Computed values

the gas-phase ion-pair formation e⁻ + SiH(OH)3 → SiH(OH)2⁺ + OH⁻ + e⁻ / PBE0-D3(BJ)//ωB97X-D3(BJ) (remark: not checked against measurements) / thermochemical threshold at 0 K: 10.91 eV
gas-phase negative ion formation via e⁻ + SiOClBr → SiClBr + O⁻ / B2GP-PLYP-D3(BJ)//ωB97X-D3(BJ) (remark: not checked against measurements) / thermochemical threshold at 0 K: 4.09 eV
the gas-phase dissociative ionization e⁻ + SiHCl2I → SiCl2I + H⁺ + 2 e⁻ / B2GP-PLYP-D3(BJ)//ωB97X-D3(BJ) (remark: not checked against measurements) / thermochemical threshold at 0 K: 17.23 eV
gas-phase dissociative ionization e⁻ + ScH(vinyl)2 → ScH(vinyl)⁺ + C2H3 + 2 e⁻ / ωB97M-V//ωB97X-D3(BJ) (remark: not checked against measurements) / thermochemical threshold at 0 K: 9.62 eV
electron-impact ion-pair formation from gas-phase PH2(NH2) yielding PH2⁺ and NH2⁻ / ωB97M-V//ωB97X-D3(BJ) (remark: not checked against measurements) / thermochemical threshold at 0 K: 12.28 eV
the gas-phase dissociative ionization e⁻ + RhMeF → RhMe + F⁺ + 2 e⁻ / B2GP-PLYP-D3(BJ)//ωB97X-D3(BJ) (remark: not checked against measurements; a ground state's spin is unsure) / thermochemical threshold at 0 K: 21.15 eV
the gas-phase dissociative ionization e⁻ + BOBr → BBr + O⁺ + 2 e⁻ / CCSD(T)//ωB97X-D3(BJ) (remark: not checked against measurements) / thermochemical threshold at 0 K: 21.68 eV
Rh(CO)3⁻ formation through loss of neutral SiH3 in DEA to gaseous Rh(SiH3)(CO)3 / ωB97M-V//ωB97X-D3(BJ) (remark: not checked against measurements) / thermochemical threshold at 0 K: 0.76 eV
SiF2I⁻ + I dissociation channel of electron attachment to an isolated SiF2I2 molecule / B2GP-PLYP-D3(BJ)//ωB97X-D3(BJ) (remark: not checked against measurements) / thermochemical threshold at 0 K: 0.35 eV
gas-phase dissociative ionization e⁻ + C2HF3 → CHF=CF + F⁺ + 2 e⁻, parent molecule: trifluoroethylene / B2GP-PLYP-D3(BJ)//ωB97X-D3(BJ) (remark: this method's mean absolute error is over its lab check's limit) / thermochemical threshold at 0 K: 22.79 eV
the gas-phase dissociative ionization e⁻ + Ru(CO)4(NCMe) → Ru(CO)4 + MeCN⁺ + 2 e⁻, NCMe: acetonitrile / B2GP-PLYP-D3(BJ)//ωB97X-D3(BJ) (remark: not checked against measurements) / thermochemical threshold at 0 K: 12.99 eV
the gas-phase ion-pair formation e⁻ + YMe → Y⁺ + CH3⁻ + e⁻ / PBE0-D3(BJ)//ωB97X-D3(BJ) (remark: not checked against measurements; a ground state's spin is unsure) / thermochemical threshold at 0 K: 9.08 eV